First-principles data

Task: estimate the rev-vdW-DF2//r²SCAN+rVV10 result for the reaction Hf* + 4 F* + 3 SiCl4(g) → Hf vacancy + HfFCl3(g) + 3 SiFCl3(g) at a top Hf atom (originally bonded to 6 F) on HfF$_4$ ($\bar{1}$11) surface (1.78 nm² surface cell) (remark: r2SCAN+rVV10 missed its lab check on which materials etch).
Answer: overall reaction energy per atom removed 1.54 eV

Task: estimate the RPBE//r²SCAN+rVV10 result for the reaction Al* + 3 F* + 3 SiBr4(g) → Al vacancy + AlBr3(g) + 3 SiFBr3(g) at a top Al atom (originally bonded to 5 F) on α-AlF$_3$ (11$\bar{2}$0) (1.39 nm² surface cell) (remark: r2SCAN+rVV10 missed its lab check on which materials etch).
Answer: overall reaction energy per atom removed 1.46 eV

Q: What does HSE06-D3(BJ)//r²SCAN+rVV10 give for the reaction Hf* + 4 F* + NH3(g) → Hf vacancy + HfF3(NH2)(g) + HF(g) at a top Hf atom (originally bonded to 6 F; already out on the surface, 6.3 Å from its lattice site) on fluorine-terminated m-HfO$_2$($\bar{1}$11) with a F surface density of 18.3 nm⁻² (after surface restructuring, in a cell of 1.31 nm²) (remark: r2SCAN+rVV10 missed its lab check on which materials etch; the surface has many rebuilt forms, and lower ones may exist; the surface is metastable, as it has a lower form)?
A: The overall reaction energy per atom removed is 3.57 eV.